Calculated properties

CaMg<sub>14</sub>CoO<sub>16</sub> in No. 123, at 300 K; r2SCAN+U; lattice contribution to the thermal conductivity parallel to a 21 W/mK; lattice thermal conductivity κ<sub>l</sub> in the b direction 21 W/mK; phonon thermal conductivity parallel to c 20 W/mK
C12H12Ag2N8Zn in P-421c; r2SCAN+rVV10; 298 K rms displacement ⟨u_c²⟩^(1/2) of nitrogen atoms 0.146 Å; root-mean-square displacement of nitrogen perpendicular to the c axis at 298 K 0.138 Å; 298 K rms displacement ⟨u_c²⟩^(1/2) of hydrogen atoms 0.223 Å; root-mean-square displacement of hydrogen perpendicular to the c axis at 298 K 0.211 Å
silver metatitanate (Ag<sub>2</sub>TiO<sub>3</sub>) in No. 15; r2SCAN with spin–orbit coupling (remark: The holes are so heavy that they may hop rather than move in bands, which the calculation assumes); 900 K intrinsic carrier concentration 2e+16 cm^-3
GaAl<sub>7</sub>N<sub>8</sub> in No. 8, at 600 K; r²SCAN; phonon frequency below which 50% of the heat is carried 115 cm-1; phonon frequency below which 90% of the heat is carried 347 cm-1
BaSrSn in No. 62; HSE06 with spin–orbit coupling; 300 K intrinsic carrier concentration 1.7e+16 cm^-3; 600 K intrinsic carrier concentration 1.4e+18 cm^-3; 900 K intrinsic carrier concentration 9.1e+18 cm^-3
Ti<sub>5</sub>Ga<sub>3</sub> in No. 193; r²SCAN; highest lattice vibrational frequency 319 cm-1; average phonon frequency ⟨ω⟩ 197 cm-1; Θ<sub>D</sub> from the first moment of the phonon DOS 377 K; largest gap in the vibrational density of states (VDOS) 0 cm-1; E<sub>ZPE</sub> 36.6 meV atom⁻¹; constant-volume specific heat capacity at 298 K 0.410 J/(g K)
BiPd<sub>2</sub>O<sub>4</sub> in No. 2, electrons in the conduction band; HSE06 with spin–orbit coupling; Seebeck coefficient S at T = 600 K and doping concentration 1e+18 cm⁻³ 70 μV K⁻¹; Seebeck coefficient S at T = 600 K and doping concentration 1e+19 cm⁻³ -352 μV K⁻¹; Seebeck coefficient S at T = 600 K and doping concentration 1e+20 cm⁻³ -305 μV K⁻¹; Seebeck coefficient S at T = 600 K and doping concentration 1e+21 cm⁻³ -127 μV K⁻¹
boron(III) chloride (BCl<sub>3</sub>) in No. 176; r2SCAN+rVV10; constant-volume specific heat capacity at 298 K 0.675 J/(g K)